Simulation summary

According to PBEsol ΔSCF on r²SCAN+rVV10 geometries, a surface Ta atom (bonded to 5 N, and to In of the adsorbate; 0.6 Å below the adsorbate-free surface's top heavy atom) beside reacted InMe3 (split into CH3In (on Ta) and 2 × CH3 (on Ta)) on bare cubic TaN(100), distorted (coverage 0.65 per nm²) (remark: its lab check passed, but had no case like this; the thin slab distorts; the surface is metastable, as it has a lower form; the slab is probably too thin, so it may be 0.4 eV off; its calibration, in a metal, may not carry over; other products may be lower) has a core-level Ta 4f7/2 binding energy (from the Fermi level, calibrated to one measured line) of 23.61 eV.